rev-vdW-DF2 run on Co(tmeda)Cl2 adsorbed on Si-terminated CoSi2(111), tmeda: tetramethylethylenediamine (remark: some starts fell apart, so it may be short-lived) finished: smallest bond length between Co of the adsorbate and Si of the surface = 2.35 Å, nearest-neighbour distance from adsorbate Co to surface Co = 2.45 Å, smallest bond length between Cl of the adsorbate and Si of the surface = 2.25 Å, d_max(C-N) within the adsorbate = 1.50 Å, intra-adsorbate C–C bond length = 1.52 Å, cobalt–nitrogen bond length in the adsorbate = 2.12 Å